Crystal	Space group	System	Functional	Result
Sc2HfNiCu2Al3	#38	ε_biax = +2.4% in the (001) plane	r2SCAN	electronic density of states near the Fermi level (within about 0.2 eV) 0.598 states/eV per atom; energy relative to the unstrained structure 10.93 meV/atom; mean in-plane stress σ∥ (positive = tensile) 4.343 GPa
HfH2S2	#12	at the lattice parameters of HfH2Se2	rev-vdW-DF2	bulk modulus 11 GPa
SnSiO4	#173	-	HSE06	unit cell dimension a 5.379 Å; lattice parameter c 9.360 Å; density ρ 2.985 g/cm³; average distance from each atom to its closest neighbor 1.663 Å
HfSn3S6Te2	#156	-	r²SCAN+D3(BJ)	electronic density of states near the Fermi level (within about 0.4 eV) 0.176 states/eV per atom
C6H4BCl3N2Se	#12	-	HISS	CBM effective mass 2.29 m₀
VZrCN	#160	+0.5% axial strain in the [0001] direction	LDA	calculated band gap Eg 0.00 eV
La2Ru3CoPb4	#115	-	HSE12s	calculated band gap Eg 0.00 eV
Pd2AgCu2In	#187	P = 8 GPa	r2SCAN	electronic density of states near the Fermi level (within about 0.2 eV) 0.334 states/eV per atom